MoTiS4 [P-6m2], at 6 GPa by PBE+D3(BJ) => atomic volume 16.2 Å³/atom